Computed values

## β-hafnium nitride iodide
PBE+D3(BJ) results
calculated lowest direct bandgap: 2.201 eV

## SnSb2Te4 (R-3m)
HSE06 results
calculated bandgap: 0.27 eV